triclinic Zn2HgSe3 in P1, triclinic by PET-OMat-S+D3(BJ) (machine-learned potential) -> formation energy -0.4 eV per atom